| crystal | symmetry | method | lowest optical phonon at the zone centre (negative if imaginary) [cm⁻¹] |
|---|---|---|---|
| KCu₃O₂ | P2 | DFT (PBEsol) | 39.43 |